Calculated properties

## aqueous [Sn(C3H2O4)(OH)]⁻ ion, distorted trigonal pyramidal, singlet, ligand bound by 2 carboxyl O; ligand, in any protonation state: malonate
ωB97M-V/SMD//B3LYP-D4 with no outer waters results
Wiberg bond order of the Sn–O(carboxyl) bond: 0.42
Wiberg bond order of the Sn–hydroxide bond: 0.64